{"formula": "ordered AlSb₀.₂₅P₀.₂₅As₀.₅", "sg": "Pm", "case": "+0.75% uniaxial strain parallel to [001]", "xc": "DFT-PBEsol", "minimum optical phonon frequency ω_min at the Γ point (imaginary modes negative) [cm-1]": 52.67}
{"formula": "monoclinic NiP₂", "sg": "C2/c", "case": "(100) in-plane biaxial strain of +1.6%", "xc": "DFT (LDA)", "minimum optical phonon frequency ω_min at the Γ point (imaginary modes negative) [cm-1]": 93.95}
{"formula": "ordered Si₂.₂₅Ge₀.₇₅N₄", "sg": "P1", "case": "ε_biax = -1.5% in the (100) plane, all other strains zero", "xc": "DFT-PBE", "minimum optical phonon frequency ω_min at the Γ point (imaginary modes negative) [cm-1]": 148.4, "mean electronic dielectric constant ε∞": 4.462, "mean long-wavelength refractive index": 2.112}
{"formula": "rock salt TiN", "sg": "Fm3̄m", "case": "+1.5% uniaxial strain parallel to [111]", "xc": "DFT-PBE", "minimum optical phonon frequency ω_min at the Γ point (imaginary modes negative) [cm-1]": 494.0}
{"formula": "hcp Cu", "case": "(112̄0) in-plane biaxial strain of +3%", "xc": "MEAM (force field)", "minimum optical phonon frequency ω_min at the Γ point (imaginary modes negative) [cm-1]": 92.80}
{"formula": "CaSrNF", "sg": "R3m", "case": "(0001) in-plane biaxial strain of +0.5%", "xc": "DFT-PBEsol", "minimum optical phonon frequency ω_min at the Γ point (imaginary modes negative) [cm-1]": 121.6}
{"formula": "InGaS₃", "sg": "R3c", "xc": "SevenNet-l3i5+D3(BJ) (machine-learned potential)", "minimum optical phonon frequency ω_min at the Γ point (imaginary modes negative) [cm-1]": 49.80}
{"formula": "Li2GeMoO6", "sg": "R-3", "xc": "optB88-vdW", "minimum optical phonon frequency ω_min at the Γ point (imaginary modes negative) [cm-1]": -90.12}
{"formula": "Sr₂MgWS₆", "sg": "I4/m", "xc": "PET-OMAD-S (machine-learned potential)", "minimum optical phonon frequency ω_min at the Γ point (imaginary modes negative) [cm-1]": -43.17}
{"formula": "Hg₂ZnTe₃", "sg": "Imm2", "case": "(010) in-plane biaxial strain of +1.5%", "xc": "Stillinger-Weber (force field)", "minimum optical phonon frequency ω_min at the Γ point (imaginary modes negative) [cm-1]": 47.63}
{"formula": "Al₃PAs₂", "sg": "Imm2", "xc": "PET-OMAD-S (machine-learned potential)", "minimum optical phonon frequency ω_min at the Γ point (imaginary modes negative) [cm-1]": 86.66}
{"formula": "antiperovskite La3InN", "sg": "Pm-3m", "case": "-3% biaxial strain in the (001) plane, other dimensions held", "xc": "DFT-r2SCAN", "minimum optical phonon frequency ω_min at the Γ point (imaginary modes negative) [cm-1]": 76.65}
{"formula": "trigonal Te", "sg": "P3₁21", "case": "(0001) in-plane biaxial strain of -2%", "xc": "PBEsol+D3(BJ)", "minimum optical phonon frequency ω_min at the Γ point (imaginary modes negative) [cm-1]": 78.28}
{"formula": "CrB-type YbSi", "xc": "DFT-PBEsol", "minimum optical phonon frequency ω_min at the Γ point (imaginary modes negative) [cm-1]": 92.88}
{"formula": "ordered Hg₀.₂₅Zn₀.₇₅Se₀.₅Te₀.₅", "sg": "Pmm2", "case": "+1.5% uniaxial strain parallel to [100]", "xc": "DFT-r2SCAN", "minimum optical phonon frequency ω_min at the Γ point (imaginary modes negative) [cm-1]": 23.34}
{"formula": "WS₂", "case": "2D sheet", "xc": "DFT (LDA)", "minimum optical phonon frequency ω_min at the Γ point (imaginary modes negative) [cm-1]": 299.3}
{"formula": "TiMoAl", "sg": "F4̄3m", "xc": "MACE-MPA-0 (machine-learned potential)", "minimum optical phonon frequency ω_min at the Γ point (imaginary modes negative) [cm-1]": 142.5}
{"formula": "Tl2Na2PBr", "sg": "P4mm", "xc": "PET-MAD-S 1.6 (machine-learned potential)", "minimum optical phonon frequency ω_min at the Γ point (imaginary modes negative) [cm-1]": -61.64}
{"formula": "ZnCl₂", "case": "2D sheet", "xc": "DFT-PBE", "minimum optical phonon frequency ω_min at the Γ point (imaginary modes negative) [cm-1]": 111.7}
{"formula": "HgPbTe₂", "sg": "P4/mmm", "xc": "PET-MAD-S 1.6 (machine-learned potential)", "minimum optical phonon frequency ω_min at the Γ point (imaginary modes negative) [cm-1]": 14.57}
{"formula": "TaS₂", "case": "2D sheet", "xc": "CHGNet 0.3.0 (machine-learned potential)", "minimum optical phonon frequency ω_min at the Γ point (imaginary modes negative) [cm-1]": 150.6}
{"formula": "CSi13", "sg": "R3", "xc": "DFT-PBEsol", "minimum optical phonon frequency ω_min at the Γ point (imaginary modes negative) [cm-1]": 156.1}
{"formula": "CuPbAs", "sg": "P4₂/mmc", "xc": "DFT-PBEsol", "minimum optical phonon frequency ω_min at the Γ point (imaginary modes negative) [cm-1]": -83.24}
{"formula": "SrNi₂As₂", "sg": "I4/mmm", "case": "(001) in-plane biaxial strain of +3%", "xc": "DFT-r2SCAN", "minimum optical phonon frequency ω_min at the Γ point (imaginary modes negative) [cm-1]": -31.86}